Computed values

[HSEsol] Sr₄PbO₅ (I4, no. 79): magnetic moment = 0.00 μB per atom
[r²SCAN0] Ca7Mg16GeF48 (C2): density = 2.96 g/cm³, energy above competing phases = 56 meV/atom